Calculations on the reaction Ru(PhEt)(chd)* → Ru(chd)* + PhEt* on Ru(0001) precovered with 7.5 CO per nm² (1.59 nm² cell, PhEt: ethylbenzene, chd: 1,3-cyclohexadiene) with optB88-vdW//rev-vdW-DF2 (remark: the same calculation in rev-vdW-DF2 missed its lab check on clean surfaces' barriers; the clean surface's value is doubtful; DFT didn't follow the whole path; the saddle is mainly another motion than the bond's breaking) yield a TS energy shift, covered minus clean surface, gas-referenced of -0.05 eV.

With rev-vdW-DF2, we obtain for the reaction Rh(acac)(cod)* → Rh(acac)* + cod* on Rh(211) precovered with 5.6 Al per nm² (1.78 nm² cell, acac: acetylacetonate, cod: 1,5-cyclooctadiene) (remark: this method missed its lab check on clean surfaces' barriers; the clean surface was searched harder than the layer) a TS energy shift, covered minus clean surface, gas-referenced of 0.63 eV.

Calculations on CH3CH2OH* → CH2CH2OH* + H* on Ir(111) with 1.9 hfac ligands per nm² preadsorbed (1.61 nm² cell, hfac: hexafluoroacetylacetonate) with optB88-vdW//rev-vdW-DF2 (remark: the same calculation in rev-vdW-DF2 missed its lab check on clean surfaces' barriers; the clean surface's cell may differ in width) yield a TS energy shift, covered minus clean surface, gas-referenced of -0.33 eV.

With RPBE//rev-vdW-DF2, we obtain for the reaction Al(CH3)3* → Al(CH3)2* + CH3* on Mo(321) precovered with 5.4 Al per nm² (1.11 nm² cell) (remark: the barrier may be too low, as DFT didn't follow the whole path; the clean surface's value is doubtful) a TS energy shift, covered minus clean surface, gas-referenced of 0.87 eV.